Simulation summary

[ωB97X-D3(BJ)] reactant complex of the gas-phase abstraction Co(EtCp)2 + OH → Co(cyclo[C(CHCH3)CHCHCHCH])(EtCp) + H2O, 2S+1 = 3: ΔS(298 K, 1 bar) relative to separated reactants = -129.8 J/(mol K), Co–O bond length (additional bond between the reactants) = 1.79 Å, Mayer bond index of the additional Co–O bond joining the two reactants = 1.08, Hirshfeld charge of the first reactant fragment = 0.24 e, total spin population on the atoms of the first reactant = 1.89